DD-PBE0 on HSE06 geometries run on monoclinic ZrO2 (P21/c), La on Zr's site next to interstitial H, charge +1, spin 1/2, about C1 symmetry, nucleus: Zr with 7 O at 2.03 to 2.45 Å, 2.06 Å from the atom with the most spin (remark: a lower, rearranged state exists; the isotropic part is numerically unsure by about 3 MHz; the isotropic part lacks core polarization) finished: a_iso(⁹¹Zr) = 13.4 MHz
r2SCAN on HSE06 geometries run on ordered Hf0.5Zr0.5O2 (Pc), defect pair of scandium incorporated on the hafnium sublattice and lanthanum incorporated on the hafnium sublattice, polar orthorhombic phase, Hf and Zr in alternate (001) planes, charge -1, spin 1/2, about C1 symmetry, nucleus: Zr with 7 O at 2.02 to 2.29 Å, 2.09 Å from the atom with the most spin (remark: this charge is never the stable one; the isotropic part is numerically unsure by about 3 MHz; the isotropic part lacks core polarization; in a test radical the isotropic part was over 25% off the all-electron value) finished: a_iso(⁹¹Zr) = 12.7 MHz